Simulation summary

Crystal & System & Functional & Remark & Core-level O 1s binding energy (from the vacuum level of the adsorbate-free surface, calibrated to one measured line) [eV] & Core-level O 1s binding-energy shift (relative to the substrate's own line) [eV] \\
\hline
dried amorphous SiO$_2$ surface with strained, exposed Si and a free OH density of 1.4 nm⁻² & surface O atom (bonded to Si, and to C of the adsorbate; 1.6 Å below the adsorbate-free surface's top heavy atom) beside reacted 3-hexyne (inserted into a surface Si-O bond), adsorption density 0.69 nm⁻² & HSE06 ΔSCF on r2SCAN+rVV10 geometries & its lab check passed, but had no case like this; one small patch, and a learned potential made the glass; the surface is metastable, as it has a lower form; other products may be lower & 538.17 & 0.01 \\